First-principles data

When the (1 0 0) surface of tetragonal LaSb₂ [P4/nmm] (9.0 Å thick film) is calculated with PBEsol, the work function is 3.22 eV.

We ran r²SCAN on the (1 0 0) surface of tetragonal Al₅Ni₂Nb [I4/mmm] (9.8 Å thick film) and found that its mean distance to the nearest neighbour is 2.472 Å, its distance between the film's outermost nuclei is 8.096 Å and its shortest distance between two atoms is 2.325 Å.

We ran MACE-MPA-0 (machine-learned potential) on a Si substitutional on Ge (Si_Ge) in tetragonal AlFe₆Ge [P4/mmm] (1 of 4 replaced) and found that its substitution energy is -0.70 eV.

We ran HSE06 on RbAgH2Br4 [I222] and found that its theoretical band gap is 4.25 eV.

When the (0 0 1) surface of monoclinic WBaN₃ [C2/m] (12.4 Å thick film) is calculated with HSE06, the ionization energy is 3.84 eV.

We ran HSE06 on a Bi substitutional on Sn (Bi_Sn) in tetragonal SnAl₂Te [I4̄2d] (1 of 8 replaced) and found that its theoretical widest gap near the Fermi level is 1.338 eV and its theoretical gap between filled and empty levels is 0.000 eV.

When Y2C3N6 [C2/m] is calculated with LDA, the bulk modulus is 121 GPa.

When trigonal VNb₂S₆ [P3̄1m] is calculated with HISS, the net magnetic moment is 0.33 μB/atom.

When a neutral Ru-on-Al antisite defect (Ru_Al) in cubic AlRuNbMg [F4̄3m] (32-atom supercell, elemental reference states) is calculated with MACE-MPA-0 (machine-learned potential), the formation energy is 2.07 eV.

When a neutral In vacancy (site 2 of 2) in In3GaN4 [P-4m2] (32-atom cell, from the pure elements) is calculated with r²SCAN+rVV10 (remark: doubtful: it includes the strain energy of another functional's geometry), the formation energy is 6.57 eV.

We ran r²SCAN+SOC on the (101̄0) surface of hexagonal InPd₃ [P6₃/mmc] (9.8 Å thick film) and found that its work function is 4.68 eV.

We ran r²SCAN on a (112̄0) slab of Ag₃Pt (approximately 8 Å thick, {110} in cubic notation, with gold replacing the outermost silver) and found that its theoretical band gap is 0.00 eV.